First-principles data

At the GGA-PBEsol level, (Mg, Hf)-codoped wurtzite AlN (25% and 25% of cation sites, respectively) with the dopants ordered into continuous columns parallel to c (σ = 0, Al24Mg12Hf12N48 supercell) (remark: the same calculation in r2SCAN+rVV10 missed its lab check) shows a high-frequency dielectric constant perpendicular to the c axis of 5.36 and an optical dielectric constant along the c-axis of 5.80.
According to GGA-PBEsol, ZnO (wurtzite), Y content 4.17% of cation sites, compensating cation vacancies 2.08% of cation sites (stress-free, Zn45Y2O48 SQS supercell, one configuration) (remark: the same calculation in r2SCAN+rVV10 missed its lab check) has a high-frequency dielectric constant perpendicular to the c axis of 5.01 and an optical dielectric constant along the c-axis of 5.07.
According to r²SCAN, Zn0.67Mg0.33O (wurtzite), Ga content 4.17% of cation sites, compensating cation vacancies 2.08% of cation sites (stress-free, Zn29Mg16Ga2O48 SQS supercell, one configuration) (remark: the same calculation in r2SCAN+rVV10 missed its lab check) has a high-frequency dielectric constant perpendicular to the c axis of 3.58 and an optical dielectric constant along the c-axis of 3.64.
According to DFT-LDA, wurtzite GaN doped with 33.3% Nd on the cation sites (stress-free, Ga32Nd16N48 SQS supercell, one configuration) (remark: the same calculation in r2SCAN+rVV10 missed its lab check) has a high-frequency dielectric constant perpendicular to the c axis of 7.20 and an optical dielectric constant along the c-axis of 7.16.
According to HSE, wurtzite GaN doped with 16.7% Fe on the cation sites (stress-free, Ga40Fe8N48 SQS supercell, one configuration) (remark: the same calculation in r2SCAN+rVV10 missed its lab check; an electronic state is unsure) has a high-frequency dielectric constant perpendicular to the c axis of 5.52 and an optical dielectric constant along the c-axis of 5.68.
At the r²SCAN level, wurtzite Al0.67Sc0.33N with Mg on 2.08% of the cation sites and Si on 2.08% of the cation sites (stress-free, one quasi-random Al30Sc16SiMgN48 cell) (remark: the same calculation in r2SCAN+rVV10 missed its lab check) shows a high-frequency dielectric constant perpendicular to the c axis of 4.94 and an optical dielectric constant along the c-axis of 5.19.